First-principles data

Calculations on TaSe4 (P4/mcc) with r²SCAN+rVV10 yield an equilibrium crystal shape (ECS) elongation of 2.11, a particle flatness (Wulff model) of 1, a Wulff area fraction of the main facet family of 41 %, a mean specific surface energy of the Wulff polyhedron of 0.27 J m-2, an E_f of a 5 nm nanoparticle of -0.516 eV per atom and an equilibrium morphology sphericity of 0.87.
Calculations on the (151) surface plane of MgAg3Sn (Cmcm) with r²SCAN yield a ΔE_H2O* (r2SCAN) of -0.71 eV, a ΔE_NH3* (r2SCAN) of -0.88 eV and an adsorption energy of H2O relative to that of NH3 at the r²SCAN level of 0.173 eV.
Calculations on AgInSnSe4 (I-4) with HSE06+D3 yield an average volume per atom of 27 A^3/atom.
Calculations on orthorhombic perovskite sodium tantalate (Pnma) with HSE yield a computed band gap of 4.2 eV. In the lab, it shows a band gap of 4.1 eV (orthorhombic, direct).